We ran PET-MAD (a learned potential) on a (11-24) GB in Ru (configuration 2) with the Ru atom at the expanded site removed and found that its segregation energy per defect is -0.181 eV, its boundary energy is 2.83 J/m² and its excess volume is 0.599 Å.

When a Σ17(410) grain boundary in Cu with C at both interstitial site 2 and the loose substitutional site, and S at the tight substitutional site is calculated with r²SCAN, the segregation energy per defect is -1.33 eV, the boundary energy is -1.45 J/m², the excess volume is 1.46 Å and the specific resistance is 1.237 fΩ m².

When a Σ13(510) grain boundary in Mo with its roomy atom taken out is calculated with PET-MAD (a learned potential), the segregation energy per defect is 0.399 eV, the boundary energy is 3.60 J/m² and the excess volume is 0.884 Å.

When the Ir Σ3(112) grain boundary with Si substituted at the tight site is calculated with PET-MAD (a learned potential), the segregation energy per defect is 0.182 eV, the boundary energy is 1.00 J/m² and the excess volume is 0.840 Å.

We ran r²SCAN on a (20-23) ruthenium grain boundary (form 2) containing an interstitial sulfur impurity at position 1 and found that its segregation energy per defect is -2.42 eV, its boundary energy is 0.674 J/m², its excess volume is 0.565 Å and its specific resistance is 0.8516 fΩ m².

When a (10-15) ruthenium grain boundary with oxygen and carbon in interstices 1 and 3, respectively, and a second carbon atom replacing the compressed host atom is calculated with PET-MAD (a learned potential), the segregation energy per defect is -1.25 eV, the boundary energy is -0.119 J/m² and the excess volume is 0.792 Å.

We ran r2SCAN (on a learned potential's structure, coarse mesh) on the ruthenium (20-23) grain boundary containing interstitial carbon (site 3), substitutional sulfur (loose site) and a host vacancy (tight site) and found that its segregation energy per defect is -1.59 eV and its boundary energy is 0.889 J/m².

When the C-segregated Σ13(510) copper grain boundary (interstitial position 2) is calculated with r²SCAN, the segregation energy per defect is -0.768 eV, the excess volume is 0.404 Å and the specific resistance is 0.4034 fΩ m².